Calculations on the (001) surface of Ba$_2$AuO$_4$ (space group No. 139) (slab thickness = 6.4 Å) with HSE06 hybrid DFT yield a near-Fermi-level density of states (DOS, window half-width ≈ 0.2 eV) of 0.051 states/eV per atom.
Calculations on the (101) surface of Nb$_2$MoGa$_2$ (space group No. 127) (slab thickness = 10.9 Å) with GGA-PBEsol yield a near-Fermi-level density of states (DOS, window half-width ≈ 0.2 eV) of 0.603 states/eV per atom.
With r2SCAN+SOC, we obtain for the (111) surface of MgPt3 (space group Pm-3m) (11.3 Å film) a near-Fermi-level density of states (DOS, window half-width ≈ 0.2 eV) of 0.841 states/eV per atom.
Calculations on the (010) surface of ordered InAs$_{0.25}$Sb$_{0.75}$ (space group No. 12) (slab thickness = 6.2 Å) with DFT-LDA (remark: doubtful) yield a near-Fermi-level density of states (DOS, window half-width ≈ 0.2 eV) of 0.596 states/eV per atom.
With DFT-LDA, we obtain for the (10$\bar{1}$1) surface of LaC$_8$ (space group No. 191) (slab thickness = 9.5 Å) a near-Fermi-level density of states (DOS, window half-width ≈ 0.2 eV) of 0.261 states/eV per atom.
Calculations on La3Sb (space group Pm-3m) with HISS yield a near-Fermi-level density of states (DOS, window half-width ≈ 0.2 eV) of 1.010 states/eV per atom and a Fermi velocity averaged over the Fermi surface of 4.813 10⁵ m/s.
With GGA-PBEsol, we obtain for the (11$\bar{2}$0) surface of Ti$_4$NiGaN$_2$ (space group No. 187) (slab thickness = 5.9 Å) a near-Fermi-level density of states (DOS, window half-width ≈ 0.2 eV) of 0.656 states/eV per atom.
With GGA-PBEsol, we obtain for Ni$_2$CuSn$_4$ (space group No. 166) a near-Fermi-level density of states (DOS, window half-width ≈ 0.2 eV) of 0.350 states/eV per atom.
Calculations on the (110) surface of TaNi$_2$Ga (space group No. 225) (slab thickness = 6.3 Å) with GGA-PBEsol yield a near-Fermi-level density of states (DOS, window half-width ≈ 0.2 eV) of 0.893 states/eV per atom.
With r2SCAN meta-GGA, we obtain for the (010) surface of IrPtGe$_2$ (space group No. 11) (slab thickness = 5.5 Å) (remark: doubtful) a near-Fermi-level density of states (DOS, window half-width ≈ 0.2 eV) of 0.468 states/eV per atom.
Calculations on the (001) surface of Pt5Ni7 (space group C2/m) (16.4 Å film) with HISS (remark: doubtful: the cells may be in different spin or electronic states, so their differences needn't come from the stated change) yield a near-Fermi-level density of states (DOS, window half-width ≈ 0.2 eV) of 0.261 states/eV per atom, a spin polarisation in the vicinity of the Fermi level of -22.76 % and a maximum local spin moment of 1.302 μB.
With BEEF-vdW, we obtain for the (10$\bar{1}$1) surface of Fe$_4$Ni (space group No. 166) (slab thickness = 6.3 Å) a near-Fermi-level density of states (DOS, window half-width ≈ 0.2 eV) of 1.072 states/eV per atom, a spin polarisation in the vicinity of the Fermi level of -72.61 % and a maximum local spin moment of 2.860 μB.
With r2SCAN meta-GGA, we obtain for the (101) surface of FeSi2 (space group P4/mmm) (7.1 Å film) a near-Fermi-level density of states (DOS, window half-width ≈ 0.2 eV) of 0.389 states/eV per atom.
Calculations on the (110) surface of Co$_2$PtNi$_2$Al$_5$ (space group No. 123) (slab thickness = 8.0 Å) with HSE06 hybrid DFT yield a near-Fermi-level density of states (DOS, window half-width ≈ 0.2 eV) of 0.220 states/eV per atom.
Calculations on ordered Sr$_{0.5}$Ca$_{1.5}$Zn (space group No. 123) with r2SCAN+D3(BJ)-ATM yield a near-Fermi-level density of states (DOS, window half-width ≈ 0.2 eV) of 0.786 states/eV per atom.
Calculations on a (010) film of Hf3Pd2NiGaAl2 (about 12 Å thick ({10-10} on the underlying hexagonal axes), with Pt for the outermost Pd) with HSE12 yield a near-Fermi-level density of states (DOS, window half-width ≈ 0.2 eV) of 0.321 states/eV per atom.
Calculations on a film with its surfaces parallel to the (100) planes of Fe$_2$Co$_3$Ni$_2$ (thickness: approx. 8 Å, indexing: ordered cell, substitution: Ru for outermost Fe) with N12 yield a near-Fermi-level density of states (DOS, window half-width ≈ 0.2 eV) of 1.202 states/eV per atom, a spin polarisation in the vicinity of the Fermi level of -35.14 % and a maximum local spin moment of 2.557 μB.
Calculations on the (110) surface of SrCu3Ge2 (space group C2/m) (11.6 Å film) with r2SCAN meta-GGA yield a near-Fermi-level density of states (DOS, window half-width ≈ 0.2 eV) of 0.442 states/eV per atom.
Calculations on the (110) surface of Ta$_5$W$_3$ (space group No. 123) (slab thickness = 9.1 Å) with GGA-PBEsol yield a near-Fermi-level density of states (DOS, window half-width ≈ 0.2 eV) of 0.914 states/eV per atom.
Calculations on AuSn$_4$Sb$_2$ (space group No. 12) with OFR2 yield a near-Fermi-level density of states (DOS, window half-width ≈ 0.2 eV) of 0.395 states/eV per atom.
With TM, we obtain for the (010) surface of CrIrNi (space group No. 11) (slab thickness = 6.2 Å) a near-Fermi-level density of states (DOS, window half-width ≈ 0.2 eV) of 1.223 states/eV per atom.
Calculations on the (11$\bar{2}$0) surface of TiNbAlN (space group No. 187) (slab thickness = 4.5 Å) with r2SCAN+SOC yield a near-Fermi-level density of states (DOS, window half-width ≈ 0.2 eV) of 0.616 states/eV per atom.
With mBEEF, we obtain for TiW$_4$ (space group No. 87) a near-Fermi-level density of states (DOS, window half-width ≈ 0.2 eV) of 0.564 states/eV per atom.
Calculations on a film with its surfaces parallel to the (0001) planes of Co$_3$Zn$_2$Ge$_2$ (thickness: approx. 13 Å, indexing: ordered cell, substitution: Cd for outermost Zn) with r2SCAN meta-GGA yield a near-Fermi-level density of states (DOS, window half-width ≈ 0.2 eV) of 0.623 states/eV per atom.
With BEEF-vdW, we obtain for the (110) surface of Hf$_2$NbGa (space group No. 123) (slab thickness = 9.7 Å) a near-Fermi-level density of states (DOS, window half-width ≈ 0.2 eV) of 1.208 states/eV per atom.
With r2SCAN+SOC, we obtain for Au$_3$Cu (space group No. 59) a near-Fermi-level density of states (DOS, window half-width ≈ 0.2 eV) of 0.297 states/eV per atom.
Calculations on a (101) film of CaCu4Zn2 (about 8 Å thick (on the ordered crystal's own axes), with Au for the outermost Cu) with SCAN+rVV10 (remark: doubtful) yield a near-Fermi-level density of states (DOS, window half-width ≈ 0.2 eV) of 0.313 states/eV per atom.
Calculations on the (100) surface of CaPdAgSi$_2$ (space group No. 119) (slab thickness = 10.5 Å) with HSE06 hybrid DFT yield a near-Fermi-level density of states (DOS, window half-width ≈ 0.2 eV) of 0.407 states/eV per atom.
Calculations on the (11$\bar{2}$0) surface of Zr$_3$Ta$_2$AlC$_2$ (space group No. 156) (slab thickness = 7.9 Å) with DFT-LDA yield a near-Fermi-level density of states (DOS, window half-width ≈ 0.2 eV) of 0.736 states/eV per atom.
With r2SCAN meta-GGA, we obtain for NbFeNiGa (space group No. 119) a near-Fermi-level density of states (DOS, window half-width ≈ 0.2 eV) of 0.403 states/eV per atom and a Fermi velocity averaged over the Fermi surface of 2.028 10⁵ m/s.
With HISS, we obtain for the (110) surface of WRu$_2$Zn (space group No. 123) (slab thickness = 4.3 Å) a near-Fermi-level density of states (DOS, window half-width ≈ 0.2 eV) of 0.562 states/eV per atom.
Calculations on the (010) surface of ScZr$_4$In (space group No. 65) (slab thickness = 14.1 Å) with WC yield a near-Fermi-level density of states (DOS, window half-width ≈ 0.2 eV) of 1.542 states/eV per atom.